First-principles data

1. Si: silicon with 3 Si added, structure ebdbef: DFT (r2SCAN) energy from the start -1.36 eV